First-principles data

r2SCAN+rVV10 run on HfNiP (P-6m2, no. 187) finished: DOS within ~0.4 eV of EF = 0.455 states/eV per atom
SG4 run on Mg2La8Ag4ZnCu (P2/m) finished: DOS within ~0.4 eV of EF = 1.076 states/eV per atom
r2SCAN+rVV10 run on CdMn7O12 (Im-3, no. 204), V_Mn^0 (6-fold site), 40-atom cell finished: DOS within ~0.4 eV of EF = 0.132 states/eV per atom, spin polarization near EF = 99.97 %, total magnetization of the cell = 47 Bohr magnetons, largest on-site spin moment = 3.434 Bohr magnetons
HSE run on CdSn2Se3 (I4/mmm) finished: DOS within ~0.4 eV of EF = 0.064 states/eV per atom
DFT-LDA run on Co5Te6 (R-3, no. 148) finished: DOS within ~0.4 eV of EF = 0.791 states/eV per atom
HSE run on CHfZr (P3m1, no. 156) finished: DOS within ~0.4 eV of EF = 0.504 states/eV per atom
r²SCAN run on Ni3RhY4 (Pmm2, no. 25) finished: DOS within ~0.4 eV of EF = 0.675 states/eV per atom
GGA-PBEsol run on CCoLa (P4_2/mmc, no. 131), C_Co^0, 24-atom cell finished: DOS within ~0.4 eV of EF = 0.602 states/eV per atom, spin polarization near EF = -11.11 %, total magnetization of the cell = 0.477 Bohr magnetons, largest on-site spin moment = 0.640 Bohr magnetons
HSE run on NbW4Zr (F-43m, no. 216), Fe_W, 1 in 16 finished: DOS within ~0.4 eV of EF = 0.449 states/eV per atom
HSE run on BaLaTe2 (P4/mmm, no. 123), S_Te (next to 4 Ba and 2 La), 1 in 16 finished: DOS within ~0.4 eV of EF = 0.369 states/eV per atom
r2SCAN+SOC run on AgAuBaMg (R3m, no. 160), Mg_Au^0, 32-atom cell finished: DOS within ~0.4 eV of EF = 0.478 states/eV per atom
r2SCAN+SOC run on C3N4Zr7 (C2/m, no. 12), N_i^0, 42-atom cell finished: DOS within ~0.4 eV of EF = 0.248 states/eV per atom